ωB97M-V//ωB97X-D3(BJ) predicts that gaseous WCl5⁺ (cation of: tungsten pentachloride) has a multiplicity of the most stable spin state of 1.
ωB97M-V//PBE0-D3(BJ) gives gaseous Rh(acac)(chd) (acac: acetylacetonato, chd: 1,3-cyclohexadiene) a multiplicity (2S + 1) of the ground state of 1.